Calculated properties

## extra carbon atom in an interstitial position near the SiO2/SiC(1-100) boundary (4H polytype), 0.9 Å into the 4H-SiC from interface 1, bonded to 3 C at charge +2, bonded to 3 C + 1 Si at charge -4
r²SCAN results
remark: one site in one model; a metastable level in HSE06; includes a wider rearrangement of the stack; the defect moves or rebonds away from this site; not converged with the cell's size; an unsure charge correction; the same calculation in HSE06 missed its lab check
-1/-2 CTL referenced to the 4H-SiC VBM: 0.89 eV